When a 2D slab of AuInTe2 (Pccm, no. 49) (1-layer) is calculated with PET-OMat-S+D3(BJ) (machine-learned potential), the cleaving energy is 0.42 J/m2.